Experiment gives AgS2Sb (phase not stated) a formation enthalpy of -103 kJ/mol, or -0.267 eV/atom (298 K, EMF). According to PBEsol+D3(BJ), AgS$_{2}$Sb (Pnma) (remark: doubtful: it includes the strain energy of another functional's geometry) has an E$_{f}$ of -0.23 eV per atom.
At the PET-OMAD-S (machine-learned potential) level, NbSi$_{4}$Ta$_{5}$ (P4/m) shows an E$_{f}$ of -0.66 eV per atom.
According to DFT (PBEsol), Mg2Cd3S3Te2 (R3m) has an E$_{f}$ of -0.73 eV per atom.
According to DFT (r2SCAN), a 2D sheet of Hf$_{3}$S$_{4}$Se$_{4}$V (Pm) (1 layer) (remark: doubtful: it includes the strain energy of another functional's geometry) has an E$_{f}$ of -1.46 eV per atom.
Experiment gives CSi (3C, F-43m) a formation enthalpy of -62.7 kJ/mol (298 K). At the PBEsol+D3(BJ) level, 21R-CSi shows an E$_{f}$ of -0.32 eV per atom.
According to DFT (r2SCAN), Cu$_{2}$MgO$_{14}$P$_{4}$Zn (C2) has an E$_{f}$ of -2.19 eV per atom.
According to PET-OMat-S (machine-learned potential), S$_{2}$Sc$_{3}$Te$_{2}$ (C2/m) has an E$_{f}$ of -1.57 eV per atom.
According to DFT (PBEsol), SnHfS3 (Pnma) has an E$_{f}$ of -1.17 eV per atom.